{"compound": "monoclinic HfO2", "space_group": "No. 14", "system": "Si(Hf)–Ti(Hf), charge +1, spin 1/2, about C1 symmetry, nucleus: O with 1 Si at 1.77 Å and 2 Hf at 2.35 to 2.50 Å, with the most spin", "method": "DD-PBE0 on HSE06 geometries", "remark": "a lower, rearranged state exists", "isotropic part of the ¹⁷O hyperfine tensor [MHz]": -58.1, "¹⁷O dipolar hyperfine coupling T (A∥ = a_iso + 2T) [MHz]": -77.6, "electric quadrupole interaction constant eQV_zz/h of O-17 [MHz]": 7.63, "atomic spin population (Voronoi partitioning) [electrons]": 0.478}
{"compound": "beta-Ga2O3", "space_group": "No. 12", "system": "Be(Ga)–Ge(Ga), charge +1, spin 1/2, on the Ga site with 4 O at a mean 1.84 Å and the Ga site with 4 O at a mean 1.84 Å, about C1 symmetry, nucleus: O with 1 Be at 1.60 Å and 2 Ga at 1.84 to 1.95 Å, 2.65 Å from the atom with the most spin", "method": "r2SCAN on HSE06 geometries", "remark": "in a test radical the isotropic part was over 25% off the all-electron value", "isotropic part of the ¹⁷O hyperfine tensor [MHz]": -8.18, "¹⁷O dipolar hyperfine coupling T (A∥ = a_iso + 2T) [MHz]": -9.75}
{"compound": "cubic Y2O3", "system": "N(O)–H(i), charge +1, spin 1/2, about C1 symmetry, nucleus: O with 4 Y at 2.19 to 2.31 Å, 4.55 Å from the atom with the most spin", "method": "r2SCAN on HSE06 geometries", "remark": "this charge is never the stable one; in a test radical the isotropic part was over 25% off the all-electron value", "isotropic part of the ¹⁷O hyperfine tensor [MHz]": -5.88, "¹⁷O dipolar hyperfine coupling T (A∥ = a_iso + 2T) [MHz]": -5.85}
{"compound": "ordered Hf0.5Zr0.5O2", "space_group": "No. 7", "system": "Si(Hf)–W(Hf), polar orthorhombic phase, Hf and Zr in alternate (001) planes, charge -1, spin 3/2, about C1 symmetry, nucleus: O with 1 Zr at 2.09 Å, 1 W at 2.13 Å and 1 Hf at 2.14 Å, 2.13 Å from the atom with the most spin", "method": "r2SCAN on HSE06 geometries", "remark": "in a test radical the isotropic part was over 25% off the all-electron value", "isotropic part of the ¹⁷O hyperfine tensor [MHz]": -2.12, "¹⁷O dipolar hyperfine coupling T (A∥ = a_iso + 2T) [MHz]": 1.51}
{"compound": "zinc-blende GaP", "system": "O(P)–Te(P), charge +1, spin 1/2, about C1 symmetry, nucleus: O with 3 Ga at 1.95 to 2.02 Å, part of the defect, 2.93 Å from the atom with the most spin", "method": "r2SCAN on HSE06 geometries", "remark": "this charge is never the stable one; in a test radical the isotropic part was over 25% off the all-electron value", "isotropic part of the ¹⁷O hyperfine tensor [MHz]": -178, "¹⁷O dipolar hyperfine coupling T (A∥ = a_iso + 2T) [MHz]": -6.93}
{"compound": "rutile GeO2", "system": "Ga(Ge)–V(O), charge 0, spin 1/2, about Cs symmetry, nucleus: O with 3 Ge at 1.86 to 1.91 Å, 1.91 Å from the atom with the most spin", "method": "DD-PBE0 on HSE06 geometries", "remark": "this charge is never the stable one", "isotropic part of the ¹⁷O hyperfine tensor [MHz]": -52.7, "¹⁷O dipolar hyperfine coupling T (A∥ = a_iso + 2T) [MHz]": -7.95, "electric quadrupole interaction constant eQV_zz/h of O-17 [MHz]": 8.03, "atomic spin population (Voronoi partitioning) [electrons]": 0.051}
{"compound": "periclase (MgO)", "system": "B(Mg)–Na(Mg), charge -1, spin 1/2, about Cs symmetry, nucleus: O with 5 Mg at 1.96 to 2.05 Å, 2.76 Å from the atom with the most spin", "method": "PBEsol on HSE06 geometries", "isotropic part of the ¹⁷O hyperfine tensor [MHz]": -43.5, "¹⁷O dipolar hyperfine coupling T (A∥ = a_iso + 2T) [MHz]": -3.39, "electric quadrupole interaction constant eQV_zz/h of O-17 [MHz]": 1.22, "atomic spin population (Voronoi partitioning) [electrons]": 0.034}
{"compound": "monoclinic ZrO2", "space_group": "No. 14", "system": "Ir(Zr) center, charge +3, spin 2, about C1 symmetry, nucleus: O with 1 Ir at 1.98 Å and 3 Zr at 2.21 to 2.46 Å, 1.98 Å from the atom with the most spin", "method": "DD-PBE0 on HSE06 geometries", "isotropic part of the ¹⁷O hyperfine tensor [MHz]": -3.36, "¹⁷O dipolar hyperfine coupling T (A∥ = a_iso + 2T) [MHz]": -2.91, "electric quadrupole interaction constant eQV_zz/h of O-17 [MHz]": -4.75, "atomic spin population (Voronoi partitioning) [electrons]": 0.140}
{"compound": "wurtzite ZnO", "space_group": "No. 186", "system": "Rh(Zn) center, charge +2, spin 1/2, about Cs symmetry, nucleus: O with 1 Rh at 1.93 Å and 3 Zn at 2.00 to 2.09 Å, 1.93 Å from the atom with the most spin, mean of 2 alike", "method": "PBEsol on HSE06 geometries", "isotropic part of the ¹⁷O hyperfine tensor [MHz]": -27.8, "¹⁷O dipolar hyperfine coupling T (A∥ = a_iso + 2T) [MHz]": -20.2, "electric quadrupole interaction constant eQV_zz/h of O-17 [MHz]": 4.71, "atomic spin population (Voronoi partitioning) [electrons]": 0.123}
{"compound": "α-Al2O3", "space_group": "No. 167", "system": "Ca(Al)–Cu(i), charge +2, spin 1, about C1 symmetry, nucleus: O with 1 Cu at 1.92 Å and 4 Al at 1.93 to 2.13 Å, 1.92 Å from the atom with the most spin", "method": "r2SCAN on HSE06 geometries", "remark": "in a test radical the isotropic part was over 25% off the all-electron value", "isotropic part of the ¹⁷O hyperfine tensor [MHz]": -21.7, "¹⁷O dipolar hyperfine coupling T (A∥ = a_iso + 2T) [MHz]": -14.6}
{"compound": "alpha-quartz SiO2", "space_group": "No. 154", "system": "F(O)–S(O), charge 0, spin 1/2, about C1 symmetry, nucleus: O with 2 Si at 1.61 to 1.62 Å, 1.62 Å from the atom with the most spin", "method": "DFT-HSE06", "remark": "this charge is never the stable one", "isotropic part of the ¹⁷O hyperfine tensor [MHz]": -66.1, "¹⁷O dipolar hyperfine coupling T (A∥ = a_iso + 2T) [MHz]": -10.6, "electric quadrupole interaction constant eQV_zz/h of O-17 [MHz]": -5.37, "EFG asymmetry parameter η": 0.14, "atomic spin population (Voronoi partitioning) [electrons]": 0.068, "net s-electron spin within the atom's projector augmented-wave sphere [electrons]": 0.007}
{"compound": "HfSiO4", "space_group": "I41/amd", "system": "Fe on Hf's site, charge -1, spin 5/2, about D2d symmetry, nucleus: O with 1 Si at 1.62 Å, 1 Fe at 2.07 Å and 1 Hf at 2.23 Å, 2.07 Å from the atom with the most spin, mean of 4 alike", "method": "DFT-HSE06", "isotropic part of the ¹⁷O hyperfine tensor [MHz]": -14.3, "¹⁷O dipolar hyperfine coupling T (A∥ = a_iso + 2T) [MHz]": -2.24, "atomic spin population (Voronoi partitioning) [electrons]": 0.078, "net s-electron spin within the atom's projector augmented-wave sphere [electrons]": 0.009, "p-projected spin magnetization within the atom's PAW sphere [electrons]": 0.061}